Simulation summary

crystal  system  functional  largest angle subtended at Ru by Br and O [deg]
gaseous RuOBr4⁻  doublet, anion of: tetrabromooxoruthenium  ωB97X-D3(BJ)  114